Within binary-encounter-Bethe (BEB) theory on G0W0 levels//ωB97X-D3(BJ), gaseous CdF (name: cadmium monofluoride) (remark: not checked against measurements) is found to have an electron energy E<sub>max</sub> at peak ionization cross section of 98 eV.
Bi on Y's site in cubic Y2O3 in Ia-3 (on the Y site with 6 O neighbours at a mean 2.28 Å, net spin 1 μB at charge -3 and 0 μB at charge -4) was studied in r2SCAN meta-GGA (remark: one charge is never the lowest (negative U); it has rearranged away from the named sites; the same atoms are lower as another defect; this method missed its lab check), where its (-3/-4) CTL above the VBM equals 4.45 eV and its (-3/-4) CTL below the CBM equals 0.22 eV.
Within rev-vdW-DF2, the reaction Cu(P(CH3)3)* → Cu* + P(CH3)3* on Al/Cu-terminated θ-CuAl2(101) (remark: this method puts whole depositions too far uphill) is found to have a reaction energy for separately adsorbed reactants and products of 0.28 eV.
Within DFT (PBEsol), the band of the C-C stretch of CH3 bonded to C (mixed with the C-C stretch of CH2 bonded to C and Si; one mode per cell) at the reacting site before the step O-H* + O-Si(nPr)Cl2* → (O)2Si(nPr)Cl* + HCl (earlier: Si(nPr)Cl3 binds at O-H and loses Cl as HCl) on a-SiO<sub>2</sub> surface at a coverage of 4.1 OH/nm² (simulation cell of 1.5 nm²) (remark: such values missed their lab check in r2SCAN+rVV10; one small patch, and a learned potential made the glass) is found to have a band position (harmonic approximation) of 1034 cm⁻¹.
Within HSE06 hybrid DFT, an arsenic-for-silicon substitution adjacent to a titanium-for-silicon substitution in 4H-SiC in P6<sub>3</sub>mc, #186 (most stable configuration of each charge state) (remark: the pair may not be bound; not checked against measurements) is found to have a lowest of the three principal elastic dipole components, charge +1, Fermi level pinned to the VBM (positive = lattice dilation) of 4.7 eV, a P<sub>2</sub> (principal elastic dipole components ordered P<sub>1</sub> ≤ P<sub>2</sub> ≤ P<sub>3</sub>, positive = expansive), q = +1, E<sub>F</sub> = E<sub>VBM</sub> of 12.9 eV and a P<sub>1</sub> in the +1 charge state for E<sub>F</sub> = E<sub>v</sub> (elastic dipole principal values ordered P<sub>1</sub> ≥ P<sub>2</sub> ≥ P<sub>3</sub>, positive for dilatation of the crystal) of 13.2 eV.
Within HSE06 hybrid DFT, V_O with added N near the a-Al<sub>2</sub>O<sub>3</sub>/a-InGaZnO<sub>4</sub> interface (6.6 Å into the a-InGaZnO<sub>4</sub> from interface 2) (remark: one site in one model) is found to have a net magnetic moment (spin only) in charge state -1 of 0.00 μ_B, a N–Ga bond length, the shortest bond of the N atom, in charge state -1 of 1.885 Å and a q<sub>IAO</sub>(N), charge state -1 of -1.09 e.
An O atom (neighbours Ga at 1.84 Å (which has 4 O), Ga at 1.87 Å (4 O), Ga at 1.88 Å (5 O); 1.93 Å from the defect) at an O vacancy (charge +2; the missing O was bonded to 3 Ga; nearest metals Ga at 2.0 Å, Ga at 2.1 Å, Ga at 2.7 Å, Ga at 2.9 Å and Ga at 3.3 Å) in amorphous Ga-Zn oxide (Ga:Zn = 5:1) was studied in LAK with a full core hole on r2SCAN geometries (remark: such values missed their lab check; a learned potential made the glass; includes a lasting rearrangement of the glass), where its chemical shift of the O K absorption edge onset vs. the same atom with the defect absent equals 0.48 eV and its O K-edge XANES centroid shift (same atom, with defect minus without) equals -0.13 eV.
the reaction CH* → C* + H* on Al-terminated NiAl(100) was studied in rev-vdW-DF2, where its length of the breaking C-H bond in the transition state equals 1.73 Å, its imaginary frequency of the transition state (magnitude, rigid slab) equals 1143 cm⁻¹, its q<sub>Bader</sub>(ads) at the TS equals -2.61 e and its zero-point energy correction to the forward activation energy equals -0.14 eV.
Within RPBE//r2SCAN+rVV10, the reaction AlCl3(g) + H* → AlCl2* + HCl(g) (exchange with a surface group; the molecule's Cl atom bonds to the surface group's H atom, and the rest of the molecule stays on the surface) at a surface N adatom on N-adatom 2×2 surface of GaN(0001), covered with H (surface supercell of 1.05 nm²) (remark: not checked against measurements) is found to have an adsorption energy prior to reaction, negative for binding of -1.97 eV and an energy of the separated products relative to the separated reactants of 0.73 eV.
the isolated Au adatom on Zr(0001) at an A step (square microfacet) was studied in RPBE (remark: the same calculation in r2SCAN+rVV10 missed its lab check on metal adatoms; the slab's magnetism may be an artefact), where its ΔE<sub>ads</sub> at the bottom of the step, from the free atom (negative for exothermic adsorption) equals -4.127 eV.
Within PBE0-D3(BJ)//ωB97X-D3(BJ), the homogeneous gas reaction MoO<sub>2</sub>F<sub>2</sub> + SiCl<sub>3</sub> → MoO<sub>2</sub>F + SiCl<sub>3</sub>F (abstraction route) (remark: the same calculation in ωB97M-V missed its lab check on transition metals' reaction enthalpies) is found to have a reaction enthalpy ΔH<sub>r</sub> (298 K) of -79.9 kJ/mol.
An O atom (bonded to 1 Ga and 2 Zn; 3.02 Å from the defect) at an O vacancy (charge 0; the missing O was bonded to 2 Ga and 1 Zn; nearest metals Ga at 1.4 Å, Zn at 1.7 Å, Ga at 1.8 Å, Zn at 3.3 Å and Ga at 3.5 Å) in amorphous gallium zinc oxide with an atomic Ga:Zn ratio of 2:1 was studied in HSE06 on r2SCAN geometries (remark: such values missed their lab check; a learned potential made the glass), where its ¹⁷O NMR quadrupolar coupling parameter C_Q equals 5.26 MHz.